Simulation summary

the sublimation Al2(NHtBu)2Cl4(s) → Al2(NHtBu)2Cl4(g) (molecular solid in P21/c, primitive cell of 2 formula units, assumed to pack like the corresponding gallium compound) was studied in rev-vdW-DF2 (remark: this method missed its lab check on differences between like compounds; this functional's sublimation energies depend on the pseudopotentials), where its magnitude of the static lattice energy (vibrations neglected) equals 121.3 kJ mol⁻¹, its ΔH_sub(298 K) equals 117.4 kJ mol⁻¹, its negative of the intermolecular contribution to the lattice energy (−U_inter) equals 125.5 kJ mol⁻¹ and its monomer relaxation energy E(optimized) − E(crystal geometry) equals -4.2 kJ mol⁻¹. An O atom (bonded to 1 In and 3 Zn; 3.24 Å from the defect) at an O vacancy (charge 0; the missing O was bonded to 2 Ga and 1 Zn; nearest metals Zn at 1.6 Å, Ga at 1.8 Å, Ga at 1.8 Å, Zn at 3.2 Å and In at 3.4 Å) in amorphous InGaZnO₄ generated with a cooling rate of 270 K/ps was studied in r²SCAN (remark: such values missed their lab check; a learned potential made the glass), where its C_Q(¹⁷O) equals 1.52 MHz and its asymmetry η_Q of the quadrupole coupling tensor equals 0.88. Within DD-PBE0 on HSE06 geometries, Vac_Y in cubic yttrium sesquioxide (Ia3̄) (charge +2, spin 3/2, on the Y site with 6 O at a mean 2.28 Å, about C2 symmetry, nucleus: O with 4 Y at 2.28 to 2.31 Å, 6.05 Å from the atom with the most spin, mean of 2 alike) (remark: the state is in doubt; the ground state is unsure) is found to have an isotropic ¹⁷O HFCC of -0.99 MHz, an anisotropic part b of the ¹⁷O hyperfine interaction (A∥ = a_iso + 2b) of -0.98 MHz, a quadrupolar coupling constant χ of oxygen-17 of 0.95 MHz and a site spin magnetisation (Voronoi-cell integration) of 0.015 electrons. Rh₃Nb (P6₃/mmc) was studied in r2SCAN + Boltzmann transport (remark: this method missed its lab check), where its electron mean free path λ along a at 295 K, from the ρλ product and the phonon-limited resistivity equals 8.96 nm, its c-axis electron mean free path at 295 K, ρλ/ρ_ph equals 7.97 nm, its current-weighted electron mean free path along the a axis at 295 K equals 11.1 nm and its current-weighted electron MFP along c at 295 K equals 9.93 nm. the gas-phase reaction As(NEt2)3 → As(NEt2)2 + NEt2 was studied in ωB97M(2)//PBE0-D3(BJ) (remark: not checked against measurements), where its bond-breaking enthalpy at 298 K equals 239.3 kJ mol⁻¹. An Al atom (in CH4AlO; bonded to O and C, and to 2 O of the surface) of the adsorbed product of the step O-AlMe2* + H2O → O-AlMe(OH)* + CH4 (earlier: AlMe3 monomer binds at O-H and loses Me as CH4) on hydroxylated α-Al₂O₃(0001) (15.3 bridging OH/nm²) (at a coverage of 0.73/nm²) was studied in r2SCAN+rVV10 (remark: the product may have lower forms), where its Al–O bond length equals 1.78 angstrom, its Al–C bond length equals 1.97 angstrom, its distance from Al to the nearest surface O atom equals 1.77 angstrom, its longest Al–O(surf) bond length equals 1.91 angstrom and its perpendicular height above the outermost heavy atom of the adsorbate-free substrate equals 1.3 angstrom. Within PBE0-D3(BJ)//ωB97X-D3(BJ), the gas-phase dissociative ionization e⁻ + RuOCl2 → RuOCl⁺ + Cl + 2 e⁻ (remark: not checked against measurements; a ground state's spin is unsure) is found to have a thermochemical threshold E_th(0 K) of 12.68 eV. Within r²SCAN, Cl at the asymmetric 60° grain boundary (-9 3 4)/(-5 -1 20) in C11b MoSi2 (lowest-energy decoration found, 3.32 solute atoms per nm²) (remark: the solute changed the boundary's structure; a lower structure may exist) is found to have a minimum Cl-Mo distance of 2.41 angstrom, an average Bader charge of the Cl solute atoms of -0.64 e and an avg. Voronoi volume (Cl solutes) of 19.1 Å³. Within r2SCAN+rVV10, the etch step (*Ge)(*GeH)GeF2 + HF(g) → (*Ge)GeF3 + *GeH2 (HF breaking the Ge-Ge chain bond; once the site has reacted with 1 HF) on H-terminated Ge(110) (one H per surface Ge atom) (1.36 nm² slab model) is found to have a newly formed Ge–F bond distance in the product state of 1.75 angstrom and a newly formed Ge–H bond distance in the product state of 1.53 angstrom. Cr-substituted Pbca Hf₀.₅Zr₀.₅O₂ (antipolar orthorhombic), Cr/(all cations) = 6.25%, compensating O vacancy site fraction = 1.56% (relaxed lattice parameters and positions (zero stress), one Hf₁₅Zr₁₅Cr₂O₆₃ SQS, no configurational averaging) was studied in HSE06 on r2SCAN+rVV10 geometries (remark: not checked against measurements), where its calculated energy band gap (counting any defect levels) equals 4.48 eV. Within transition-state theory on ωB97M-V//r2SCAN+rVV10, the ligand transfer F* + SiHCl(CH3)2 → Cl* + SiHF(CH3)2, which hands Cl to a top La atom (originally bonded to 9 F) on (0001)-oriented LaF₃ surface (A = 1.33 nm² per surface cell) (remark: r2SCAN+rVV10 missed its lab check on barriers) is found to have a common logarithm of the reaction frequency per free site in s⁻¹ at 150 °C, gas supplied at 1 Torr of -0.1, a common logarithm of the reaction frequency per free site in s⁻¹ at 250 °C, gas supplied at 1 Torr of -0.1, a common logarithm of the reaction frequency per free site in s⁻¹ at 350 °C, gas supplied at 1 Torr of -0.1, a log10 of the rate constant (s⁻¹) from the adsorbed state at 150 °C of 5.1, a log10 of the rate constant (s⁻¹) from the adsorbed state at 250 °C of 6.4 and a log10 of the rate constant (s⁻¹) from the adsorbed state at 350 °C of 7.2. Within r²SCAN, wurtzite GaN co-doped with Mg (16.7% of cation sites) and Zr (16.7% of cation sites) ((0001) growth plane, +2% biaxial strain, one quasi-random Ga₃₂Mg₈Zr₈N₄₈ simulation cell, free of domain walls) (remark: not checked against measurements) is found to have an elastic stiffness coefficient c11 (Voigt notation) of 259 GPa, an elastic stiffness coefficient c12 (Voigt notation) of 110 GPa, an elastic stiffness coefficient c13 (Voigt notation) of 101 GPa, an elastic stiffness coefficient c33 (Voigt notation) of 206 GPa and an elastic stiffness coefficient c44 (Voigt notation) of 85 GPa. An ordered monolayer of the thiol C12H23F3S (R-SH → RS* + H*, R = 12,12,12-trifluorododecyl, H* on a surface anion) on bare monoclinic HfO₂(001) substrate (grafting density 3.79 molecules/nm², 1 per simulation cell) was studied in rev-vdW-DF2 (remark: this kind of calculation missed its lab check; such tilts were far too large), where its chain tilt angle from the surface normal equals 49 deg. Within r2SCAN+rVV10//rev-vdW-DF2, the reaction Rh(EtCp)* → Rh* + (EtCp)* on Rh(211) (remark: this method puts whole depositions too far uphill; the slab's lower magnetic state isn't used) is found to have a ΔE of reaction with adsorbates at infinite separation of 0.14 eV. Within HSE06, Cu_Si in diamond cubic elemental silicon (Fd3̄m) (charge -2, spin 1/2, about Cs symmetry, nucleus: Si with 4 Si at 2.36 to 2.37 Å, 2.37 Å from the atom with the most spin, mean of 2 alike) is found to have a site spin magnetisation (Voronoi-cell integration) of 0.029 electrons, a s-orbital spin population in the atom's PAW sphere of 0.002 electrons, a l = 1 component of the spin population in the atom's PAW sphere of 0.005 electrons and a d contribution to the site's PAW-sphere spin magnetisation of 0.003 electrons. P42/nmc Hf₀.₅Zr₀.₅O₂ containing 6.25 cation% Sc, compensating O vacancies on 1.56% and further uncompensated O vacancies on 3.12% of the O sites (relaxed lattice parameters and positions (zero stress), one Hf₁₅Zr₁₅Sc₂O₆₁ SQS, no configurational averaging) was studied in PBEsol (remark: not checked against measurements), where its shortest cell edge in the pseudocubic setting equals 5.058 angstrom, its length of the middle pseudocubic axis equals 5.060 angstrom and its long-axis lattice parameter of the pseudocubic cell equals 5.141 angstrom.